Computed values

We ran rev-vdW-DF2 on Pd(111) with subsurface interstitial O (9 O adatoms per cell (15.1 nm⁻²), the most weakly bound one moved to its preferred subsurface site no deeper than 2.15 Å while the rest remain adsorbed) (remark: a host atom moved far off its site; metastable, as a structure with a displaced host atom lies over 1 eV lower) and found that its vibrational frequency of O in the fixed host (lowest of three modes) is 404 cm⁻¹, its vibrational frequency of O in the fixed host (middle of three modes) is 526 cm⁻¹ and its vibrational frequency of O in the fixed host (highest of three modes) is 609 cm⁻¹.

When an extra O atom in amorphous Ni50Zr50 (in one cell, at the highest saddle of the easiest endless path, with nearby atoms Ni 1.92, Zr 2.06, Zr 2.10, Zr 2.17 Å away) is calculated with r2SCAN (remark: a learned potential made the glass; no mode is imaginary here, as the unstable one also moves the host), the vibrational frequency of O in the fixed host (lowest of three modes) is 225 cm⁻¹, the vibrational frequency of O in the fixed host (middle of three modes) is 375 cm⁻¹ and the vibrational frequency of O in the fixed host (highest of three modes) is 523 cm⁻¹.

We ran rev-vdW-DF2 on the saddle-point geometry for O migrating into the stepped Ru(10-15) surface (O coverage 14.8 nm⁻² (15 per cell), least strongly bound atom between its lowest-energy surface and subsurface (depth ≤ 2.15 Å) sites, others stay on the surface) (remark: the highest saddle may be that of a move along the surface) and found that its vibrational frequency of O in the fixed host (lower of two modes across the path) is 486 cm⁻¹ and its vibrational frequency of O in the fixed host (higher of two modes across the path) is 630 cm⁻¹.

When subsurface interstitial O under the Co/Si-terminated CoSi(100) surface (the most weakly bound atom of an adsorbed layer of 10.3 O atoms/nm² (8 per cell), with the others left on the surface, most stable site 2.15 to 4.3 Å deep) is calculated with rev-vdW-DF2, the vibrational frequency of O in the fixed host (lowest of three modes) is 497 cm⁻¹, the vibrational frequency of O in the fixed host (middle of three modes) is 602 cm⁻¹ and the vibrational frequency of O in the fixed host (highest of three modes) is 619 cm⁻¹.